| Compound | Case | Method | Remark | log10 of the reactive sticking coefficient at 300 °C, neglecting site blocking by the layer |
|---|---|---|---|---|
| HCHO(ads) → HCO(ads) + H(ads) on Ru(0001) at a PhEt precoverage of 1.3 nm⁻² | 1.59 nm² cell, PhEt: ethylbenzene | harmonic transition-state theory on RPBE//rev-vdW-DF2 | any barrier to entering the layer is left out | -0.2 |